Calculated properties

compound & space group & system & functional & remark & result \\
\hline
Ge(110), with one H on each top Ge atom & - & etch step Br2(g) → Br (held as an anion, near the surface but with no covalent bond to it) + Br (on the site's own Ge and its neighbour Ge), with the surface's Ge-Ge parted (the first reaction of Br2 near the Ge-Ge back bond of (*Ge)(*GeH)2GeBr), 1.36 nm² cell & rev-vdW-DF2//r2SCAN+rVV10 & r2SCAN+rVV10 missed its lab check on barriers; a lower path may exist; another bond may react more easily & activation barrier (from the adsorbed state) 0.67 eV; transition-state energy (relative to the separated reactants) 0.26 eV; reverse barrier 0.07 eV; overall barrier (largest rise from any state to a later one) 0.67 eV \\
PF$_3$* on Al-terminated NiAl(100) & - & - & rev-vdW-DF2 & - & zero-point energy change on adsorption -0.02 eV; net Bader charge on the adsorbate -1.85 e; work function change on adsorption (one adsorbate per 1.0 nm²) 0.37 eV; highest harmonic wavenumber of the adsorbate 735 cm-1 \\
beta-Ga$_2$O$_3$ & C2/m & K atom occupying a Ga lattice site, octahedrally coordinated Ga site, q = -2, defect density 1e20 cm⁻³, without phonon-carrier scattering & r2SCAN + T-matrix and Boltzmann transport & this method missed its lab check on dopants that give free carriers & mean phonon-defect scattering rate from the mass change alone (1.5 THz) 0.077 ns⁻¹; mean phonon-defect scattering rate from the mass change alone (2 THz) 0.27 ns⁻¹; mean phonon-defect scattering rate from the mass change alone (3 THz) 1.2 ns⁻¹; mean phonon-defect scattering rate from the mass change alone (4 THz) 7.6 ns⁻¹; mean phonon-defect scattering rate from the mass change alone (6 THz) 23 ns⁻¹ \\
wurtzite AlN & P63mc & Ca on Al's site next to Si on Al's site, charge +1, spin 1/2, about C1 symmetry, nucleus: Ca with 5 N at 2.17 to 2.88 Å, part of the defect, 2.22 Å from the atom with the most spin & DD-PBE0 on HSE06 geometries & the isotropic part lacks core polarization & isotropic ⁴³Ca hyperfine coupling a -17.1 MHz; axial ⁴³Ca hyperfine coupling b (A∥ = a + 2b) -8.16 MHz \\
the aqueous cleavage of the Si-N bond of Si(NH2)3-NH2 (a cluster model of silicon nitride) by H3PO4 & - & no further explicit waters, etchant at 1 mol/L, associative path & r2SCAN-D4/SMD//B3LYP-D4 & this method missed its lab check & Gibbs energy of the reactant complex relative to the separated reactants (25 °C) -43.9 kJ/mol; Gibbs energy of the first transition state relative to the separated reactants (Si-O forms and H transfer, 25 °C) -20.5 kJ/mol; Gibbs energy of the intermediate relative to the separated reactants (adduct, 25 °C) -104.4 kJ/mol; Gibbs energy of the second transition state relative to the separated reactants (Si-N breaks, 25 °C) -67.0 kJ/mol; Gibbs energy of the product complex relative to the separated reactants (25 °C) -120.7 kJ/mol \\
the reaction 2 NiCp2(g) + 3/2 [AlCl3]2(g) + 13/2 H2(g) → Ni2Al3(s) + 4 CpH(g) + 9 HCl(g) & - & - & optB88-vdW//rev-vdW-DF2 & this method missed its lab check, putting depositions too far uphill & electronic reaction energy 6.72 eV; reaction free energy with each gas at 1 bar (200 °C) 4.64 eV; reaction free energy with each gas at 1 bar (300 °C) 4.15 eV; reaction free energy with each gas at 1 bar (400 °C) 3.69 eV \\
corundum (Al$_2$O$_3$) & - & complex formed by a Zr atom occupying an Al lattice site and a Ge atom occupying an Al lattice site, charge -1, spin 1/2, about C3 symmetry, nucleus: O with 3 Al at 1.82 to 1.92 Å and 1 Ge at 2.00 Å, 2.0 Å from the atom with the most spin, mean of 3 alike & DFT-HSE06 & - & net p spin on the atom (in its PAW sphere) 0.046 electrons \\
clean Ru(0001) surface & - & C atom (bonded to H, 2 C and Zr, and to Ru of the surface) of intact adsorbed ZrCp(NMe2)3, at a coverage of 0.99/nm² & r2SCAN+rVV10 & partly dissociated, with a bond stretched by over 18% & bond length C-H 1.12 Å; shortest bond length C-C 1.49 Å; longest bond length C-C 1.51 Å; bond length C-Zr 2.43 Å; bond length C-Ru (to the surface) 2.22 Å; height above the adsorbate-free surface's top heavy atom 2.2 Å \\
layer of atomic O on the (110) facet of W & - & θ_O = 5.3 atoms/nm² & BEEF-vdW on rescaled rev-vdW-DF2 geometries & the same calculation in rev-vdW-DF2 missed its lab check on pure metals & mean adsorption energy per O atom (O taken from gaseous H2O minus H2, negative if exothermic) -1.71 eV \\
hexagonal GaN & - & Pt interstitial, charge +3, spin 1/2, about C1 symmetry, nucleus: Pt with 6 N at 2.05 to 2.40 Å and 4 Ga at 2.40 to 2.71 Å, part of the defect and with the most spin & DFT-HSE06 & transition-metal guests' couplings missed their lab check; this charge is never the stable one; much of the isotropic part may be the PAW potential's error; the orbital term is left out, and may be large & principal ¹⁹⁵Pt hyperfine value (smallest in size) -21.1 MHz; principal ¹⁹⁵Pt hyperfine value (middle in size) -33.8 MHz; principal ¹⁹⁵Pt hyperfine value (largest in size) 461 MHz; core-polarization part of the isotropic ¹⁹⁵Pt hyperfine coupling -968 MHz \\
amorphous In-Zn-O with In:Zn = 1:1 & - & Zn atom (bonded to 4 O; 3.71 Å from the defect) at an O vacancy holding one H (charge +1; as H on metal; the missing O was bonded to 1 In and 2 Zn; nearest metals Zn at 1.8 Å, Zn at 1.9 Å, In at 2.4 Å, In at 3.4 Å and Zn at 3.5 Å) & LAK on r2SCAN geometries & such values missed their lab check; a learned potential made the glass & quadrupole coupling C_Q of ⁶⁷Zn 16.2 MHz \\
clean Si(001)-2×1 & - & band of the rock of SiH2 bonded to Cl and Ge (one mode per cell) at the reacting site after the step SiH3Cl(g) → SiH2Cl* + H* (at the two atoms of one dimer (bare Si and bare Ge)), 2.4 nm² cell & r2SCAN+rVV10 & not checked against measurements; the product may have lower forms & infrared intensity (per cell, field normal to the surface) 1.7 km/mol \\
neutral complex [Ge(H$_2$PO$_4$)(OH)(H$_2$O)] in water & - & trigonal pyramidal, singlet, ligand bound by 1 phosphoryl O, protonated at phosphoryl O ×2; ligand, in any protonation state: phosphate & ωB97M-V/SMD//B3LYP-D4 with 12 explicit outer waters & - & total intrinsic atomic orbital charge on the outer waters 0.15 e \\
amorphous InGaZnO_x (In/Ga/Zn molar ratio 1/4/1) & - & Ga atom (bonded to 5 O; 2.79 Å from the defect) at interstitial H (charge +1; as a hydroxyl; nearest metals Ga at 2.4 Å, Ga at 2.4 Å, Ga at 2.8 Å, Zn at 2.9 Å and Ga at 3.0 Å) & DFT-r2SCAN & not checked against measurements; a learned potential made the glass; without the cell's charged background, about 0.2 eV higher per unit of positive charge; with the core hole its sign may differ & initial-state Ga 1s binding-energy shift (relative to its element's mean in the defect-free film) 0.21 eV; initial-state Ga 1s binding-energy shift (relative to the same atom without the defect) 0.05 eV \\
Sc at the coincidence interface of Mo(001) with TiN(001) & - & substituting on the most open Mo site, one solute atom per 0.79 nm², matched at 8:9 surface cells, rotated by 45°, TiN strained by -0.7% and -0.7% & DFT-r2SCAN & not checked against measurements; an idealized interface, with no sites tried inside the TiN & segregation energy from a substitutional site in bulk Mo (negative if bound) -1.35 eV \\
zircon-type ZrSiO$_4$ & - & W interstitial & r2SCAN with HSE06 band edges & a lower state may be missing; an unsure finite-size correction; such peaks were too low in GaN & emission peak if radiative (electron capture at charge +3) 2.54 eV \\